Simulation summary

Nb$_{2}$Ti$_{3}$C$_{5}$ (space group C2/m), (100) surface, 8.9 Å thick layer by v2-sregTM -> density of states within about 0.2 eV of the Fermi energy 0.344 states/eV per atom
Rb$_{2}$Cd$_{2}$OSe$_{2}$ (space group C2/m), neutral Rb monovacancy, vs. pure elements, 28 atoms/cell by r2SCAN -> defect formation enthalpy ΔH$_{f}$ 3.65 eV
MoTlOI4 (space group P1), neutral I-on-Tl antisite, 28-atom cell, from the pure elements by r2SCAN+rVV10 (remark: not the ground state) -> defect formation enthalpy ΔH$_{f}$ 2.00 eV
Si$_{5}$C$_{3}$ (space group P3m1) by r2SCAN -> mean atomic volume 12.2 Å3/atom
SrZn (space group Pnma), neutral interstitial C atom, supercell of 32 atoms, under strontium-rich conditions by LDA (remark: doubtful: it includes the strain energy of another functional's geometry) -> defect formation enthalpy ΔH$_{f}$ 1.48 eV
Ti$_{4}$FeNi (space group P4/mmm) by r2SCAN -> density of states within about 0.2 eV of the Fermi energy 0.825 states/eV per atom
Ti$_{4}$BiN$_{2}$S (space group P$\bar{6}$m2), Sn atom occupying a Ti lattice site (site 1 of 2), 1/16 substitution by HSE06 -> substitution energy 6.39 eV
GaAlP$_{2}$ (space group R$\bar{3}$m), (11$\bar{2}$0) surface, 9.6 Å thick layer by SG4 -> valence band maximum below the vacuum level 5.10 eV
YCu4P2 (space group P42/mnm), (001) surface, 5.6 Å film by HISS (remark: doubtful: it includes the strain energy of another functional's geometry) -> specific surface energy 1.32 J/m^2
Ba$_{2}$LaTaO$_{6}$ (space group R$\bar{3}$), Sr atom occupying a Ta lattice site, 1/4 substitution by r2SCAN+D3(BJ)-ATM -> net spin magnetisation per cell 3 μB, largest atomic spin magnetic moment 0.415 μB
YAuSi (space group P$\bar{6}$m2), neutral Si antisite on the Au site, 36-atom simulation cell by PBEsol (remark: doubtful: it relaxed to a cell whose proportions differ from the given one's by over 8%) -> density of states within about 0.4 eV of the Fermi energy 0.517 states/eV per atom
hcp iron, substitutional Nb atom, 1/36 substitution by r2SCAN+rVV10 -> density of states within about 0.4 eV of the Fermi energy 0.978 states/eV per atom, spin polarisation in the vicinity of the Fermi level -68.00 %, net spin magnetisation per cell 94.69 μB, largest atomic spin magnetic moment 2.902 μB
Ti$_{3}$Ru$_{2}$Pt (space group P4/mmm), (110) surface, 8.8 Å thick layer by HSE06 -> workfunction 4.49 eV
Tl$_{3}$AlGa$_{2}$Se$_{4}$Te$_{2}$ (space group Cm) by r2SCAN+D3(BJ) -> mean bond length at the Ga site for 4-fold coordination 2.554 Å, mean bond length at the Al site for 4-fold coordination 2.543 Å
SnGeSiO6 (space group P312), (11-20) surface, 4.8 Å film by HSE06 -> average nearest-neighbor distance ⟨d$_{NN}$⟩ 1.768 Å, distance between the top and bottom atomic planes of the slab 4.211 Å, shortest nearest-neighbor distance 1.658 Å
Janus SnSSe (space group P3m1), sheet, 3 layers by rev-vdW-DF2 (remark: doubtful) -> conduction band minimum below the vacuum level 5.98 eV
LaYAsSb (space group R3m) by vdW-DF-cx (remark: doubtful: it includes the strain energy of another functional's geometry) -> formation energy from the elements -1.39 eV/atom
AcHO2 (space group P21/m) by HSE06 -> computed bandgap 4.71 eV
ThSi2-type yttrium disilicide, Sc atom occupying an Y lattice site, 1/10 substitution by HSE06 (remark: doubtful: it includes the strain energy of another functional's geometry) -> substitution energy 0.62 eV
Ru$_{6}$Al$_{5}$P (space group Immm) by optPBE-vdW -> density of states within about 0.4 eV of the Fermi energy 0.577 states/eV per atom
SrMgPtGa$_{2}$ (space group C2) by BEEF-vdW -> density of states within about 0.4 eV of the Fermi energy 0.517 states/eV per atom
Ti$_{4}$InGeN$_{2}$ (space group P$\bar{6}$m2) by LDA -> density of states within about 0.4 eV of the Fermi energy 0.549 states/eV per atom
FeRh$_{2}$Al$_{3}$ (space group P4/mmm), neutral Fe monovacancy, 24-atom simulation cell by LDA -> density of states within about 0.4 eV of the Fermi energy 0.428 states/eV per atom
Ba$_{2}$SrAg$_{3}$O$_{6}$ (space group C2/m) by PBEsol (remark: doubtful: it relaxed to a cell whose proportions differ from the given one's by over 8%) -> mean atomic volume 15.7 Å3/atom